DFT results

- FeCoNi3 [R3m, rhombohedral], at 16 GPa: BEEF-vdW density of states within about 0.2 eV of the Fermi energy 0.978 states/eV per atom, degree of spin polarisation around EF -65.59 %, highest spin magnetic moment among all atomic sites 2.419 Bohr magnetons
- CAl4Cl6O [R3m, rhombohedral], at 1 GPa: rVV10 calculated bandgap energy 2.36 eV